Computed values

## GaLuO<sub>3</sub> in P6<sub>3</sub>/mmc, no. 194, +0.75% [0001]/[11-20] shear strain
PBE results
hole conductivity effective mass (directional harmonic mean): 1.179 m0
E<sub>strained</sub> − E<sub>unstrained</sub>: 0.228 meV atom⁻¹
tangential stress: 0.776 GPa

## GeSi<sub>2</sub>O<sub>6</sub> in C2, no. 5
PBE+D3 results
remark: doubtful
hole conductivity effective mass (directional harmonic mean): 3.402 m0

## NbYO<sub>4</sub> in P-4m2, no. 115, at p = 15 GPa
PBEsol results
hole conductivity effective mass (directional harmonic mean): 1.280 m0

## AlInPAs in Pmm2, no. 25, under uniaxial strain of +2% in the [100] direction, other dimensions fixed
PBEsol+D3(BJ) results
hole conductivity effective mass (directional harmonic mean): 0.169 m0

## ordered MgS<sub>0.5</sub>Se<sub>0.5</sub> in P3m1, no. 156
BLYP results
hole conductivity effective mass (directional harmonic mean): 0.676 m0

## In₈TeSSe₆ in R3m, -1% biaxial strain in the (0001) plane
PBEsol+D3(BJ) results
hole conductivity effective mass (directional harmonic mean): 0.148 m0

## CdRb<sub>4</sub>AsP in R3m, no. 160
PBEsol results
hole conductivity effective mass (directional harmonic mean): 1.821 m0
arithmetic mean of the Voigt and Reuss shear moduli: 6.98 GPa
isotropic Young's modulus in the Voigt–Reuss–Hill (VRH) scheme: 18.11 GPa
C<sub>11</sub>: 25.87 GPa
C<sub>12</sub>: 9.53 GPa

## ordered Sn<sub>0.5</sub>Ge<sub>0.5</sub>O<sub>2</sub> in Pmn2<sub>1</sub>, no. 31, +2% [100] uniaxial strain
mBJ results
hole conductivity effective mass (directional harmonic mean): 1.893 m0

## cubic SrTiO3 in Pm-3m, +0.75% biaxial strain in the (001) plane
r2SCAN results
remark: doubtful
hole conductivity effective mass (directional harmonic mean): 1.183 m0

## HfZr<sub>2</sub>O<sub>6</sub> in P-3m1, no. 164
LAK results
hole conductivity effective mass (directional harmonic mean): 0.719 m0

## ZrGeSi<sub>2</sub>O<sub>8</sub> in I-4, no. 82, biaxially strained by -0.75% in the (001) plane
PBEsol results
remark: doubtful
hole conductivity effective mass (directional harmonic mean): 1.319 m0

## AlNbO4 in P-4m2, at 10 GPa
GLLB-SC results
hole conductivity effective mass (directional harmonic mean): 1.800 m0

## NiSnNb2O8 in C2/m, -0.5% biaxial strain in the (001) plane
PBE results
remark: doubtful
hole conductivity effective mass (directional harmonic mean): 7.180 m0

## AlInMgO<sub>4</sub> in R3m, no. 160, +1% [1-100] uniaxial strain
PBE results
remark: doubtful
hole conductivity effective mass (directional harmonic mean): 2.680 m0

## ordered Cd<sub>0.5</sub>Hg<sub>0.5</sub>I<sub>2</sub> in P-4m2, no. 115
PBE+D3(BJ) results
hole conductivity effective mass (directional harmonic mean): 0.562 m0
arithmetic mean of the Voigt and Reuss shear moduli: 5.54 GPa
isotropic Young's modulus in the Voigt–Reuss–Hill (VRH) scheme: 14.65 GPa
C<sub>11</sub>: 30.22 GPa
C<sub>12</sub>: 4.60 GPa

## SiO<sub>2</sub> in Fddd, no. 70, biaxially strained by +1% in the (001) plane
BLYP results
hole conductivity effective mass (directional harmonic mean): 2.422 m0
E<sub>strained</sub> − E<sub>unstrained</sub>: 1.216 meV atom⁻¹
average in-plane normal stress (+ tensile, − compressive): 1.173 GPa